Simulation summary

Compound  Space group  Functional  Remark  Elastic constant C44 [GPa]  Poisson's ratio (Hill)  Longitudinal sound speed in the polycrystalline material [km s⁻¹]  Aggregate shear-wave velocity V_S [km s⁻¹]  θ_D^el [K]
MgAg4P2  P42/mnm  MACE-MPA-0 (machine-learned potential)  -  15.55  0.383  3.708  1.615  203.3
H1 La1 S1  P-6m2, hexagonal  MACE-MPA-0 (machine-learned potential)  -  44.83  0.233  5.314  3.134  392.3
Co3 Pt1 Si4 Zr2  P-4m2, tetragonal  PET-OMat-S (machine-learned potential)  -  85.99  0.310  6.012  3.151  433.7
Ag1 Nb8  I4/mmm, tetragonal  GFN1-xTB (tight binding)  -  48.92  0.364  4.227  1.953  249.7
Sn4SSe2Te  P4/mmm  SG4  -  13.34  0.284  3.869  2.126  236.3
Au2 Ga2 Pb1  P6₃/mmc, hexagonal  MACE-MPA-0 (machine-learned potential)  -  15.92  0.398  2.618  1.078  128.2
Ag1 Te2 Y1  I-42d, tetragonal  PET-OMat-S (machine-learned potential)  -  5.56  0.436  2.819  0.951  96.12
Ga1 In3 Sb4  R-3m, rhombohedral  MACE-MPA-0 (machine-learned potential)  -  32.27  0.328  3.221  1.629  180.3
Al4 Gd1 Nb2  I4/mmm, tetragonal  PET-OMat-S (machine-learned potential)  -  63.11  0.221  5.777  3.457  428.4
Ba2 S6 Sn1 Ti1  P4mm, tetragonal  SevenNet-0 (machine-learned potential)  doubtful: it relaxed to a cell whose proportions differ from the given one's by over 8%  14.11  0.332  3.825  1.918  213.8
Hf3 Pd2 Sn3  P-62m, hexagonal  PET-MAD-S 1.6 (machine-learned potential)  -  54.88  0.298  4.014  2.152  262.2
As2 Ba1 Nb1 O8  P-3m1, trigonal  MACE-MPA-0 (machine-learned potential)  -  30.95  0.281  4.728  2.611  337.9